Task: estimate the GGA-PBEsol result for Ca3Ru2O7 in I4/mmm (on the lattice of Sr3Ru2O7).
Answer: average distance from each atom to its closest neighbor 2.095 Å and average distance from the Ca site to its first coordination shell 2.713 Å

Task: estimate the GGA-PBEsol result for HfMoN2 in P-6m2 (+2% (0001) biaxial strain, out-of-plane dimension fixed).
Answer: average distance from each atom to its closest neighbor 2.209 Å, minimum first-shell distance around Mo 2.187 Å and distance from Mo to its farthest first-shell neighbor 2.187 Å

Task: estimate the r²SCAN result for a 2D sheet of ZrSSe (cell parameters taken from SnSSe).
Answer: average distance from each atom to its closest neighbor 2.611 Å, distance between the outermost atomic planes 3.203 Å and mean bond length between the Zr site and its 6 nearest neighbours 2.634 Å

Q: What does GGA-PBE give for Ag3Cu3Sn2 in Amm2 (+1% uniaxial strain along [010], other dimensions held)?
A: The average distance from each atom to its closest neighbor is 2.752 Å, the minimum first-shell distance around Sn is 2.762 Å and the distance from Sn to its farthest first-shell neighbor is 3.299 Å.

Task: estimate the DFT-LDA result for PbTiO4 in Cmmm (+2.4% (001) biaxial strain, out-of-plane dimension fixed).
Answer: average distance from each atom to its closest neighbor 2.011 Å, minimum first-shell distance around Ti 1.983 Å and distance from Ti to its farthest first-shell neighbor 1.986 Å

Task: estimate the GGA-PBEsol result for a 2D sheet of Ge.
Answer: average distance from each atom to its closest neighbor 2.340 Å, distance between the outermost atomic planes 0.000 Å, lattice parameter a 4.053 Å and mean bond length between the Ge site and its 3 nearest neighbours 2.340 Å

Task: estimate the GGA-PBEsol result for a 2D sheet of Sc2SeTe2.
Answer: average distance from each atom to its closest neighbor 2.810 Å, distance between the outermost atomic planes 6.633 Å, lattice parameter a 3.940 Å and mean bond length between the Sc site and its 6 nearest neighbours 2.815 Å

Task: estimate the GGA-PBE result for RbYCr2O6 in P4/mmm (-3.6% uniaxial strain along [100], other dimensions held).
Answer: average distance from each atom to its closest neighbor 2.028 Å, minimum first-shell distance around O 1.840 Å and distance from O to its farthest first-shell neighbor 1.968 Å

Task: estimate the GGA-PBEsol result for Ga3Al2As2Sb3 in Imm2 (+1.8% shear strain between [001] and [010]).
Answer: average distance from each atom to its closest neighbor 2.525 Å, minimum first-shell distance around As 2.456 Å and distance from As to its farthest first-shell neighbor 2.516 Å

Q: What does DFT-LDA give for Mo3InSe3 in P6_3/m (cell parameters taken from Mo3InTe3)?
A: The average distance from each atom to its closest neighbor is 2.714 Å and the mean bond length between the Se site and its 4 nearest neighbours is 2.646 Å.

Task: estimate the GGA-PBEsol result for a sheet of SiTe2.
Answer: average distance from each atom to its closest neighbor 2.701 Å, distance between the outermost atomic planes 3.236 Å, lattice parameter a 3.746 Å and mean bond length between the Si site and its 6 nearest neighbours 2.701 Å

Q: What does GGA-PBEsol give for Ba4Ti3O10 in Cmce (-2.25% uniaxial strain along [010], other dimensions held)?
A: The average distance from each atom to its closest neighbor is 2.148 Å, the minimum first-shell distance around Ba is 2.733 Å and the distance from Ba to its farthest first-shell neighbor is 2.827 Å.